Computed values

When interstitial C near the interface of nitrided SiO2 on the polar faces of 4H-SiC (5.6 Å into the amorphous SiO2 from interface 2, the C face, (000-1), of 4H-SiC against nitrided SiO2, bonded to 2 O + 1 Si at charge +2, bonded to 1 O + 2 Si at charge -2) is calculated with r2SCAN meta-GGA (remark: one site in one model; a metastable level in HSE06; not converged with the cell's size; the same calculation in HSE06 missed its lab check), the thermodynamic charge-state transition energy (+2/+1) measured from the valence band top of 4H-SiC is 0.68 eV.